Computed values

Task: estimate the r²SCAN result for neutral Cu in an interstitial position in ordered Mg₀.₅Zn₀.₅O (P6₃mc) (periodic cell with 32 atoms).
Answer: largest shift of a host atom 0.787 Å

Q: What does PBEsol give for a neutral Hg vacancy in Hg2WO4 (C2/c) (28-atom cell) (remark: doubtful: a reported test of magnetic order or of stability may not show what is said of it)?
A: The largest shift of a host atom is 1.790 Å.

Task: estimate the r²SCAN result for neutral interstitial Pt in lanthanum platinum germanide (LaPt₄Ge₁₂) (Im-3) (periodic cell with 34 atoms).
Answer: largest shift of a host atom 0.587 Å

Q: What does r²SCAN give for neutral interstitial Cu in CuF₃ (copper trifluoride) (Im-3) (periodic cell with 32 atoms)?
A: The largest shift of a host atom is 0.283 Å.

Task: estimate the r2SCAN+D3(BJ) result for neutral Li in an interstitial position in As₂SSe₂ (R-3m) (periodic cell with 35 atoms).
Answer: largest shift of a host atom 0.220 Å

Q: What does PBEsol give for neutral interstitial N in Li₃H₃N₂ (Pm) (periodic cell with 32 atoms)?
A: The largest shift of a host atom is 0.970 Å.

Task: estimate the r²SCAN result for neutral H in an interstitial position in ordered Sc₀.₅Al₀.₅N (P2/m) (periodic cell with 24 atoms).
Answer: largest shift of a host atom 0.237 Å

Task: estimate the r²SCAN result for neutral H in an interstitial position in CsC₂O₂ (C2/m) (periodic cell with 40 atoms).
Answer: largest shift of a host atom 0.395 Å

Task: estimate the r²SCAN result for neutral H in an interstitial position in scandium niobium oxide (Sc₆NbO₁₂) (R-3) (periodic cell with 38 atoms).
Answer: largest shift of a host atom 0.225 Å

Task: estimate the r²SCAN result for a neutral S vacancy defect in Ba₃In₂O₄S₂ (I4/mmm) (periodic cell with 33 atoms).
Answer: largest shift of a host atom 0.341 Å

Task: estimate the r²SCAN result for neutral interstitial O in PbSiO₃ (lead(II) metasilicate) (P2/c) (periodic cell with 60 atoms).
Answer: largest shift of a host atom 0.307 Å

Q: What does PBEsol give for a neutral Co interstitial in InCoTiSe3 (P21/m) (36-atom cell)?
A: The largest shift of a host atom is 0.938 Å.

Task: estimate the r²SCAN result for a neutral C vacancy defect (site 2 of 3) in NbSi₄C₅ (I-4m2) (periodic cell with 50 atoms) (remark: doubtful: the cells may differ in a second way, such as a distortion that only some of them made, so their differences needn't come from the stated change).
Answer: largest shift of a host atom 0.159 Å

Q: What does r²SCAN give for neutral B in an interstitial position in V-Ru compound V₁₅Ru (Pm-3m) (periodic cell with 32 atoms)?
A: The largest shift of a host atom is 0.533 Å.

Q: What does r²SCAN give for neutral H in an interstitial position in manganese nickel germanide (Mn₂NiGe) (P4/mmm) (periodic cell with 32 atoms)?
A: The largest shift of a host atom is 0.049 Å.

Q: What does r²SCAN give for a neutral P antisite on the In site (site 1 of 7) in In₇N₂PAs₄ (Imm2) (periodic cell with 28 atoms)?
A: The largest shift of a host atom is 0.653 Å.

Task: estimate the r²SCAN result for a neutral O interstitial in Ga2Al5As7 (Imm2) (28-atom cell).
Answer: largest shift of a host atom 0.528 Å

Task: estimate the r²SCAN result for a neutral P interstitial in TaNbP2 (Pc) (32-atom cell).
Answer: largest shift of a host atom 0.319 Å

Q: What does r²SCAN give for neutral N in an interstitial position in Mg-In-Sn compound Mg₉In₂Sn (P4/mmm) (periodic cell with 24 atoms)?
A: The largest shift of a host atom is 0.093 Å.

Task: estimate the rVV10 result for neutral interstitial Sn in Sn₂HfSiO₆ (R3) (periodic cell with 40 atoms).
Answer: largest shift of a host atom 0.262 Å

Q: What does r²SCAN give for a neutral La interstitial in LaY4 (R-3m) (35-atom cell)?
A: The largest shift of a host atom is 0.537 Å.

Task: estimate the r²SCAN result for a neutral Si interstitial in Ca3Cu4Si2 (C2/m) (27-atom cell).
Answer: largest shift of a host atom 0.551 Å

Task: estimate the r²SCAN result for neutral interstitial In in Au-Ag-In compound Au₉AgIn₂ (P4/mmm) (periodic cell with 24 atoms).
Answer: largest shift of a host atom 1.317 Å

Task: estimate the r²SCAN result for neutral He in an interstitial position in FeTeSe (P2/m) (periodic cell with 24 atoms).
Answer: largest shift of a host atom 0.108 Å